First-principles data

Within DFT (r2SCAN), Ca2LaPt (Pnma) is found to have an electric field gradient (EFG) Vzz at lanthanum nuclei of -6.33 ×10²¹ V/m².
The 193Ir Mössbauer spectrum of Hf4IrSi (P4/mcc) was studied in DFT (r2SCAN), where its ΔEQ(Ir) equals -4.49 mm/s, its electric field gradient (EFG) Vzz at iridium nuclei equals -29.1 ×10²¹ V/m² and its EFG asymmetry parameter η at the Ir site equals 0.00.
ZrTiCo4 (F-43m) was studied in DFT (r2SCAN), where its Dsw equals 338 meV Å² and its exchange stiffness equals 7.0 pJ/m.
Within r2SCAN + SOC, Cs2CeFe2O6 (R-3m) is found to have a magnetocrystalline anisotropy constant of 0.26 MJ/m³ and a magnetic anisotropy energy (MAE) of 0.18 meV per magnetic atom.
Within r2SCAN+rVV10, Rb3Ag2CuCl8 (C2/m) is found to have an average volume per atom of 27.6 A^3/atom.
C15H19AuClN3O (P2_1) was studied in r2SCAN+rVV10, where its electric field gradient (EFG) Vzz at gold nuclei equals -66.4 ×10²¹ V/m², its EFG asymmetry parameter η at the Au site equals 0.02, its absolute value of the nuclear quadrupole coupling constant of gold equals 878 MHz and its highest ν_NQR(Au) equals 439 MHz.
MnSiTe3 (R-3) was studied in r2SCAN + SOC, where its orbital moment μL of Mn for spins parallel to the c axis equals 0.027 Bohr magnetons, its orbital moment μL of Si for spins parallel to the c axis equals -0.001 Bohr magnetons, its orbital moment μL of Te for spins parallel to the c axis equals 0.016 Bohr magnetons, its mL(Si) with spins along the a direction equals -0.003 Bohr magnetons and its mL(Te) with spins along the a direction equals 0.037 Bohr magnetons.
SrZnPu2N4 (Cmcm) was studied in DFT (r2SCAN), where its electric field gradient (EFG) Vzz at strontium nuclei equals -2.56 ×10²¹ V/m², its EFG asymmetry parameter η at the Sr site equals 0.41, its absolute value of the nuclear quadrupole coupling constant of strontium equals 18.9 MHz, its highest ν_NQR(Sr) equals 3.11 MHz, its electric field gradient (EFG) Vzz at zinc nuclei equals -3.68 ×10²¹ V/m² and its EFG asymmetry parameter η at the Zn site equals 0.51.
the Bi2Se3/In2Se3-oct vdW heterojunction was studied in r2SCAN+rVV10 with HSE06 band edges (remark: this method failed a lab check: barrier for holes), where its valence band offset ΔEv (positive if lower in Bi2Se3) equals -0.514 eV.
Within DFT (r2SCAN), CePd2Ge2 (I4/mmm) is found to have a Ce RMS displacement per axis at 0 K of 0.036 Å, a Pd RMS displacement per axis at 0 K of 0.043 Å and a Ge RMS displacement per axis at 0 K of 0.043 Å.
Within r2SCAN + SOC, ferrielectric CIPS is found to have an intrinsic carrier concentration at 900 K of 9.4e+14 cm⁻³.
Within DFT (r2SCAN), Zr2Ir (Pnma) is found to have an electric field gradient (EFG) Vzz at iridium nuclei of 14.7 ×10²¹ V/m², an EFG asymmetry parameter η at the Ir site of 0.14, an absolute value of the nuclear quadrupole coupling constant of iridium of 291 MHz and a highest ν_NQR(Ir) of 146 MHz.
Within DFT (r2SCAN), In8GaBi2 (Immm) is found to have a formation energy relative to the convex hull of 74 meV atom⁻¹.
Within r2SCAN+rVV10 with HSE06 band edges, a Mn dopant on a Zn site in Zn4TeSe3 (R3m) (Wyck. 3a, frac. coords. 0 0 0.49, most defect-favoring growth limit) is found to have a defect formation energy at mid-gap of 0.10 eV.
Within r2SCAN+rVV10, Cs2US2Cl2 (I4/mmm) is found to have a cesium 5p occupation number per atom of 6.0, a DOS-weighted average of E − E_VBM over occupied Cs 5p states of -8.53 eV, a uranium 6d occupation number per atom of 2.3, a uranium 5f occupation number per atom of 2.9, a DOS-weighted average of E − E_VBM over occupied U 5f states of -0.75 eV and a sulfur 3p occupation number per atom of 4.6.
BiAlO3 (11-20) covered by RbIO3 (11-20) was studied in r2SCAN+rVV10, where its interfacial work of separation equals 0.67 J m-2 and its interface dipole (ID) equals 0.26 eV.